First-principles data

With MACE-MPA-0 (machine-learned potential), we obtain for BaCaIr2O8 (space group C2) (remark: doubtful: the cell and its end members may not have kept one structure) an energy of mixing from BaIrO4 and CaIrO4 in the C2/c structure of 15.91 meV/atom.